DFT results

Si(001)-2×1 with H termination, neutral Sn atom on Si's site, 2.36 nm² surface cell by r2SCAN+rVV10 (remark: its k-points omit Γ, so the gap may be too wide) => highest occupied level of the slab (with Sn in the third atomic layer (between the dimer rows), relative to vacuum) -5.01 eV, lowest unoccupied level of the slab (with Sn in the third atomic layer (between the dimer rows), relative to vacuum) -3.65 eV, highest occupied level of the slab (with Sn in the third atomic layer (under a dimer row), relative to vacuum) -5.03 eV, lowest unoccupied level of the slab (with Sn in the third atomic layer (under a dimer row), relative to vacuum) -3.67 eV
W in #229, phosphorus interstitial defect by PBEsol + defect scattering theory (remark: spin-orbit coupling would change it) => Δρ0/c in the dilute limit 14.6 μΩ cm per at.%